| Formula | Symmetry | Method | Result |
|---|---|---|---|
| inverse perovskite Ba3PbO | Pm-3m | PET-OMAD-S (machine-learned potential) | frequency of the lowest Γ-point optical mode (negative values denote imaginary frequencies) 35.35 cm⁻¹ |
| 2H delafossite GaCuO2 | - | GGA-PBEsol | frequency of the lowest Γ-point optical mode (negative values denote imaginary frequencies) 51.45 cm⁻¹; orientation-averaged phonon thermal conductivity at 300 K 26.53 W/(m K); κL perpendicular to c at 300 K 20.26 W/(m K); lattice thermal conductivity parallel to c (300 K) 39.08 W/(m K); average lattice thermal conductivity of the isotopically pure crystal at 300 K 27.02 W/(m K) |